Simulation summary

formula, space group, system, functional, remark, result
hexagonal BN, -, "pair made of aluminum substituting for boron and beryllium substituting for boron, at the measured lattice, charge 0, spin 1/2, about C1 symmetry, nucleus: N with 1 B at 1.41 Å, 1 Be at 1.59 Å and 1 Al at 1.79 Å, with the most spin", r2SCAN on HSE06 geometries, in a test radical the isotropic part was over 25% off the all-electron value, isotropic hyperfine parameter A_iso of ¹⁴N 38.1 MHz; nitrogen-14 anisotropic hyperfine parameter (A∥ − a)/2 33.1 MHz
wurtzite AlN, P63mc, "Be on Al's site next to Ti on Al's site, charge +1, spin 1/2, about Cs symmetry, nucleus: N with 4 Al at 1.89 to 1.90 Å, 2.89 Å from the atom with the most spin, mean of 2 alike", r2SCAN on HSE06 geometries, in a test radical the isotropic part was over 25% off the all-electron value, isotropic hyperfine parameter A_iso of ¹⁴N 4.41 MHz; nitrogen-14 anisotropic hyperfine parameter (A∥ − a)/2 2.78 MHz
cubic diamond (C), -, "pair made of substitutional nitrogen and substitutional nitrogen, charge +1, spin 1/2, about D3d symmetry, nucleus: N with 3 C at 1.48 Å, part of the defect and with the most spin, mean of 2 alike", DFT-HSE06, -, isotropic hyperfine parameter A_iso of ¹⁴N 98.2 MHz; nitrogen-14 anisotropic hyperfine parameter (A∥ − a)/2 26.1 MHz; ¹⁴N nuclear quadrupole coupling constant -3.19 MHz; η_EFG 0.00; ∫(ρ↑ − ρ↓) dV over the atom's Voronoi cell 0.428 electrons; net s-electron spin within the atom's projector augmented-wave sphere 0.037 electrons
wurtzite GaN, P63mc, "Al on Ga's site next to Mg on Ga's site, charge 0, spin 1/2, about C1 symmetry, nucleus: N with 3 Ga at 1.90 to 1.91 Å and 1 Mg at 2.04 Å, 3.34 Å from the atom with the most spin", PBEsol on HSE06 geometries, may not be the lowest state of this charge; not fully relaxed; the cell is far too small for this state; not a gapped ground state in this method, isotropic hyperfine parameter A_iso of ¹⁴N 0.59 MHz; nitrogen-14 anisotropic hyperfine parameter (A∥ − a)/2 1.21 MHz; ¹⁴N nuclear quadrupole coupling constant -1.75 MHz; ∫(ρ↑ − ρ↓) dV over the atom's Voronoi cell 0.031 electrons